First-principles data

According to r2SCAN, Ni9N [R3, rhombohedral] (remark: the magnetic order is undecided) has a net magnetic moment of 0.33 μB per atom. According to r2SCAN, PtGaSi [R-3m, rhombohedral] has a volume of 16.6 Å³ per atom.